Computed values

FePd3Cu (0 0 1) [Cmcm], film 5.8 angstroms in thickness | DFT (LDA) (remark: doubtful: it includes the strain energy of another functional's geometry) | E_surf: 2.21 J m⁻²
TiTaC (11-20) [P3m1], film 4.6 angstroms in thickness | DFT-r2SCAN | E_surf: 3.13 J m⁻²
TiCo2NiSi2 (0 1 0) [P21/m], film 7.3 angstroms in thickness | DFT (LDA) (remark: doubtful: it includes the strain energy of another functional's geometry) | E_surf: 2.72 J m⁻²
LiPdH [P4/mmm], (110) surface, 3.9 Å film | DFT-PBEsol | E_surf: 1.14 J m⁻²
Mg3Ga (11-20) [P-6m2], film 6.4 angstroms in thickness | HISS (remark: doubtful: it includes the strain energy of another functional's geometry) | E_surf: 0.70 J m⁻²
CdZn4S5 (0 1 0) [Imm2], film 9.6 angstroms in thickness | Stillinger-Weber (force field) | E_surf: 1.15 J m⁻²
Ti3TaRu4 (1 1 0) [P4/mmm], film 6.5 angstroms in thickness | DFT-PBEsol | E_surf: 2.75 J m⁻²
YbZn2As2 (11-20) [P-3m1], film 8.3 angstroms in thickness | DFT-r2SCAN | E_surf: 0.79 J m⁻²
BaPtZn3 (1 0 0) [I4mm], film 6.6 angstroms in thickness | PET-OMAD-S (machine-learned potential) | E_surf: 0.75 J m⁻²
cotunnite PbCl2 (0 0 1), film 5.0 angstroms in thickness | DFT-HSE06 | E_surf: 0.21 J m⁻²
LaRhGa (10-10) [P-62m], film 18.4 angstroms in thickness | DFT-r2SCAN | E_surf: 1.11 J m⁻²
Ba3LaO4 (0 1 0) [C2/m], film 9.4 angstroms in thickness | DFT-HSE06 (remark: doubtful: it includes the strain energy of another functional's geometry) | E_surf: 0.73 J m⁻²
AgCuIn2Bi2 (1 1 0) [F222], film 4.8 angstroms in thickness | r2SCAN+SOC (remark: doubtful: it includes the strain energy of another functional's geometry) | E_surf: 0.31 J m⁻²
D024 TiPt3 (0001) [P63/mmc], film 6.7 angstroms in thickness | DFT-r2SCAN | E_surf: 1.99 J m⁻²
AgAl7 (11-20) [R-3m], film 5.7 angstroms in thickness | MACE-MPA-0 (machine-learned potential) | E_surf: 0.85 J m⁻²
Ca4Pt3 (10-11) [R-3m], film 12.4 angstroms in thickness | DFT-HSE06 (remark: doubtful: it includes the strain energy of another functional's geometry) | E_surf: 0.83 J m⁻²
Mg2Ag3In (11-20) [P-3m1], film 7.0 angstroms in thickness | PET-MAD-S 1.6 (machine-learned potential) | E_surf: 0.82 J m⁻²
Cu7Zn2 [P-62m], (10-10) surface, 12.0 Å film | DFT-r2SCAN | E_surf: 1.44 J m⁻²
Mg2AuSn (1 1 0) [P4/mmm], film 6.9 angstroms in thickness | HSE03+SOC (remark: doubtful: it includes the strain energy of another functional's geometry) | E_surf: 0.69 J m⁻²
Ru2O5 [C2/m], (001) surface, 9.7 Å film | DFT-HSE06 (remark: doubtful: it includes the strain energy of another functional's geometry) | E_surf: 0.44 J m⁻²
Hf2Cu2Ga (1 0 1) [P4/mbm], film 13.2 angstroms in thickness | r2SCAN+SOC (remark: doubtful: it includes the strain energy of another functional's geometry) | E_surf: 2.15 J m⁻²
CoAlF6 (10-10) [R-3], film 7.2 angstroms in thickness | DFT-r2SCAN | E_surf: 0.58 J m⁻²
In5P2As3 (1 0 0) [C2], film 4.7 angstroms in thickness | r2SCAN+SOC (remark: doubtful: it includes the strain energy of another functional's geometry) | E_surf: 0.99 J m⁻²
Fe4CoPdNi2 (1 0 0) [I4mm], film 9.0 angstroms in thickness | PET-OMat-S (machine-learned potential) | E_surf: 2.25 J m⁻²
HfZrMo (1 0 0) [I4mm], film 6.7 angstroms in thickness | DFT-HSE06 (remark: doubtful: it includes the strain energy of another functional's geometry) | E_surf: 2.06 J m⁻²
Zr3Pd2In (1 1 0) [P4/mmm], film 6.6 angstroms in thickness | DFT-PBEsol | E_surf: 1.51 J m⁻²
CuPdBiSe3 [P212121], (001) surface, 20.0 Å film | DFT-PBEsol | E_surf: 0.28 J m⁻²
WCu4Al3 (1 1 0) [P4/mmm], film 3.9 angstroms in thickness | DFT-PBEsol | E_surf: 1.54 J m⁻²
MgInSnBi (1 1 0) [P4mm], film 14.6 angstroms in thickness | r2SCAN+SOC (remark: doubtful: it includes the strain energy of another functional's geometry) | E_surf: 0.35 J m⁻²
Mn2Fe3Al4 (10-10) [P-3m1], film 3.5 angstroms in thickness | DFT-r2SCAN (remark: doubtful: it includes the strain energy of another functional's geometry) | E_surf: 1.97 J m⁻²
Sc7Co2Se2 (0 1 0) [Imm2], film 13.8 angstroms in thickness | DFT-HSE06 (remark: doubtful: it includes the strain energy of another functional's geometry) | E_surf: 1.84 J m⁻²
AgCuAl (1 0 0) [I4mm], film 7.8 angstroms in thickness | DFT-PBEsol | E_surf: 1.50 J m⁻²